DFT results

formula  symmetry  system  theory  remark  defect formation energy [eV]
Cd2Zn4SeTe5  P3m1  neutral Cd vacancy (site 2 of 2), 36-atom cell, from the pure elements  DFT (LDA)  doubtful: it includes the strain energy of another functional's geometry  2.04
Sc4RuRh2Sn  R-3m  neutral Sc-on-Ru antisite, 32-atom cell, from the pure elements  DFT (LDA)  doubtful: it includes the strain energy of another functional's geometry  1.66
Ba2PtCuSb2  P-6m2  neutral Cu vacancy, 24-atom cell, from the pure elements  hybrid DFT (HSE06)  doubtful: it includes the strain energy of another functional's geometry  1.00
PtGeS₂Se  C2/m, #12  neutral S on the Ge site, 30-atom simulation cell, with respect to the elemental phases  hybrid DFT (HSE06)  doubtful: it includes the strain energy of another functional's geometry  3.46